Compound	Case	Method	Remark	Isotropic ¹⁷⁷Hf hyperfine coupling a [MHz]	Axial ¹⁷⁷Hf hyperfine coupling b (A∥ = a + 2b) [MHz]
baddeleyite-type hafnium oxide	v<sub>O</sub> defect, charge -1, spin 1/2, on the O site with 4 Hf at a mean 2.20 Å, about C1 symmetry, nucleus: Hf with 6 O at 2.09 to 2.21 Å, 3.26 Å from the atom with the most spin	DFT-HSE06	hardly checked against measurements for such a metal; the orbital term is left out, and may be large; the isotropic part lacks core polarization	-17.6	7.40